Calculated properties

formula; system; theory; remark; harmonic tellurium–silicon stretch constant for the 4 closest silicon atoms [eV/Å²]
elemental silicon (Si); Te(Si), charge-neutral; PBEsol; "rough, as its electronic state depends on the k-points; sensitive to a small gap between the defect's levels"; 3.6